First-principles data

Crystal & Space group & Case & Functional & Remark & Result \\
\hline
NbN & P6̄m2 & Os solute, element-rich limits at μ_i = μ_i(pure element) or where a vacancy formation energy reaches zero, other compounds neglected & r²SCAN & this method missed its lab check & equilibrium activation energy of diffusion by Nb vacancies, from its most stable site (Nb-rich) 5.82 eV; equilibrium activation energy of diffusion by Nb vacancies, from its most stable site (N-rich) 3.16 eV \\
Nb₄N₃ & I4/mmm & K solute, element-rich limits at μ_i = μ_i(pure element) or where a vacancy formation energy reaches zero, other compounds neglected & r²SCAN & this method missed its lab check; this route is in doubt & equilibrium activation energy of diffusion by Nb vacancies, from its most stable site (Nb-rich) 5.15 eV; equilibrium activation energy of diffusion by Nb vacancies, from its most stable site (N-rich) 3.52 eV \\
NbSi2 & P6222 & dissolved Ru, rich limits set by the pure elements or spontaneous vacancies, ignoring other compounds & optB86b-vdW on r²SCAN geometries & the same calculation in r2SCAN missed its lab check; this route is in doubt & equilibrium activation energy of diffusion by Nb vacancies, from its most stable site (Nb-rich) 8.28 eV; equilibrium activation energy of diffusion by Nb vacancies, from its most stable site (Si-rich) 6.68 eV \\